{"compound": "rhombohedral InBSb2", "space_group": "R3m", "system": "P = 2 GPa", "method": "DFT (PBE)", "mean carrier speed at the Fermi energy [10⁵ m/s]": 7.291}
{"compound": "tetragonal GaAl2SbAs2", "space_group": "I-4m2", "method": "DFT (PBE)", "remark": "without LO-TO splitting", "highest phonon wavenumber at q = 0 (without LO–TO splitting) [cm^-1]": 356}
{"compound": "monoclinic CoPtGeSi", "space_group": "Pm", "method": "DFT (PBE)", "density of states within about 0.2 eV of the Fermi energy [states/eV per atom]": 0.226}
{"compound": "trigonal Ge2Sb2S5", "space_group": "P-3m1", "method": "rev-vdW-DF2", "electron effective mass [m_e]": 0.22}
{"compound": "MoW3Se8", "system": "sheet, +2% biaxial strain in its plane", "method": "DFT (PBE)", "ionization energy [eV]": 5.26}
{"compound": "orthorhombic GeSi2O6", "space_group": "C222", "system": "+0.5% (001) biaxial strain", "method": "DFT (PBE)", "elastic strain energy [meV atom⁻¹]": 0.246, "average in-plane normal stress (+ tensile, − compressive) [GPa]": 0.534}
{"compound": "orthorhombic ordered Hf0.25Ti0.75O2", "space_group": "C222", "method": "HSE06 hybrid DFT", "calculated smallest direct gap [eV]": 3.745}
{"compound": "monoclinic NaVO2", "space_group": "C2/m", "method": "vdW-DF2", "magnetic moment [Bohr magnetons per atom]": 0.00}
{"compound": "tetragonal GeBiGaS4", "space_group": "I-4m2", "system": "P = 1.5 GPa", "method": "DFT (PBEsol)", "calculated E_gap [eV]": 0.00}
{"compound": "rhombohedral LiNbS3", "space_group": "R3c", "system": "-4.5% (0001) biaxial strain", "method": "r2SCAN meta-GGA", "lattice strain Δd/d0 of the (0001) planes [%]": 3.547}
{"compound": "trigonal ordered Cd0.8Hg0.2S", "space_group": "P3m1", "method": "Stillinger-Weber (force field)", "second-order elastic constant C44 [GPa]": 34.49}
{"compound": "tetragonal Sn2ZrTiO6", "space_group": "P4mm", "method": "LAK", "formation energy [eV/atom]": -2.61}
{"compound": "monoclinic Si2GeC", "space_group": "Cm", "method": "PET-OMat-S (machine-learned potential)", "cell volume per atom [Å^3/atom]": 15.4}
{"compound": "Co2PtNiSi4", "space_group": "Pm", "method": "DFT-LDA", "formation energy [eV/atom]": -0.67}
{"compound": "orthorhombic ordered Hf0.5Zr0.5Si2", "space_group": "F222", "method": "DFT (PBEsol)", "remark": "doubtful: it includes the strain energy of another functional's geometry", "formation energy [eV/atom]": -0.64}
{"compound": "perovskite KMgF3", "space_group": "Pm-3m", "method": "DFT (PBEsol)", "calculated smallest direct gap [eV]": 7.454}